{"formula": "TaN", "sg": "#187", "case": "vacancy-mediated scandium diffusion, substitutional on the Ta site, paired with a Ta vacancy, chemical potentials limited by the elemental phases or spontaneous vacancy formation, competing compounds neglected", "xc": "optB86b-vdW on r2SCAN geometries", "remark": "the same calculation in r2SCAN missed its lab check; diffusion in real samples may be far faster", "activation energy of diffusion with equilibrium vacancies, Ta-rich [eV]": 6.93, "activation energy of diffusion with equilibrium vacancies, N-rich [eV]": 4.27}
{"formula": "amorphous InGaZnO_x (In/Ga/Zn molar ratio 1/2/1)", "case": "Ga atom (bonded to 4 O; 3.41 Å from the defect) at an O vacancy holding two H (charge 0; as two H on metals; the missing O was bonded to 2 In, 1 Ga and 1 Zn; nearest metals Zn at 2.1 Å, In at 2.2 Å, Ga at 2.3 Å, In at 2.4 Å and In at 3.3 Å)", "xc": "r²SCAN", "remark": "such values missed their lab check; a learned potential made the glass", "⁷¹Ga QCC (C_Q) [MHz]": 14.7, "EFG tensor asymmetry": 0.66}
{"formula": "P63mc phase of GaN incorporating 2.7×10²¹ Sn atoms per cm³ in place of 6.25% of its N atoms", "case": "periodically repeated neutral dopants, lattice constants fixed at the undoped r2SCAN values, no SOC", "xc": "HSE06 on r2SCAN geometries", "remark": "not checked against measurements", "doping-induced valence band edge shift (aligned at the host cores) [eV]": -0.147, "VBM spectral weight [%]": 64, "proportion of the VBM wavefunction residing on Sn [%]": 0.4, "valence-band-edge spin splitting ΔEv (minority − majority) [eV]": 0.010, "conduction-band shift ΔEc relative to the undoped crystal, aligned at the host cores [eV]": -0.111, "remaining spectral weight at the bottom of the conduction band [%]": 74}
{"formula": "a free-standing (110) film of 6 cation layers cut from rutile (P42/mnm) TiO2", "case": "2×1 cell, bare, doped with 2 N for O and 1 O vacancy per 38 Å² cell, dopants in the second cation layer", "xc": "one-shot HSE06 on r2SCAN+rVV10 orbitals and geometries", "remark": "not checked against measurements", "E_sol (NH₃ in, H₂O out) [eV per N]": 2.652}
{"formula": "HCl/4H-SiC(11-20) at 14.9 HCl nm⁻², from the clean surface", "case": "1.07 nm^2 surface supercell", "xc": "r2SCAN+rVV10", "remark": "a rebuilt layer, which a real surface needn't reach", "mean net Bader charge before modification, lifted surface Si atoms bonded to 2 added Cl atoms [e]": 2.76, "final mean Bader charge on lifted surface Si with 2 bonds to added Cl [e]": 2.93, "initial mean length of the Si–C back bonds that survive modification, for surface Si that ends up lifted and bonded to 2 added Cl [Å]": 1.772, "mean interatomic distance r(Si–C) in the modified structure for intact back bonds of outward-displaced surface Si coordinated by 2 added Cl [Å]": 1.918}
{"formula": "substrate-free ZrO₂ film with a thickness of 6 cation layers, cut parallel to the (001) plane of the polar Pca21 crystal", "case": "P along c, 1×2 supercell, 2 × (OH⁻ on the P+ face, H⁺ on the P− face), 1 Y_Zr and 1 H_i per 53 Å² cell, dopants in the surface cation layer of the P+ face", "xc": "PBEsol on r2SCAN+rVV10 geometries", "remark": "not checked against measurements; includes a lasting rearrangement of the host; sensitive to the arrangement of H", "doping-induced change in the vacuum level difference (positive polar surface minus negative polar surface) [eV]": -0.50}
{"formula": "monoclinic ZrO₂", "sg": "#14", "case": "complex formed by scandium replacing zirconium and gallium replacing zirconium, charge -1, spin 1/2, about C1 symmetry, nucleus: Zr with 7 O at 2.05 to 2.28 Å, 2.28 Å from the atom with the most spin", "xc": "PBEsol on HSE06 geometries", "remark": "this charge is never the stable one", "⁹¹Zr nuclear quadrupole coupling constant (NQCC) [MHz]": -35.3, "Voronoi atomic spin population ρ [electrons]": -0.012}
{"formula": "pristine (010) surface of β-Ga₂O₃", "case": "ordered monolayer of the carboxylic acid C5H10O2 (R-COOH → RCOO* + H*, R = butyl, H* on a surface anion), surface density 1.46 molecules per nm², 1 in each cell", "xc": "optB88-vdW on rev-vdW-DF2 geometries", "remark": "this kind of calculation missed its lab check; such changes were mostly too negative", "work function shift relative to the uncoated surface, from the vacuum potential step in the absence of band bending [eV]": -1.38}